Computed values

crystal & symmetry & system & functional & on-site spring constant k_min of oxygen in the most compliant direction [eV/Å²] & on-site IFC of O (intermediate axis) [eV/Å²] & on-site force constant of O along the stiffest direction [eV/Å²] \\
\hline
rhombohedral GaInZnO4 & R3m & ordered model, O site coordinated by 1 Zn and 3 In & GGA-PBEsol & 9.3 & 9.3 & 15.6 \\
zinc blende ZnTe & - & O substituting for Te, charge state 0, optimized geometry with off-center O & GGA-PBEsol & 2.8 & 12.6 & 12.6 \\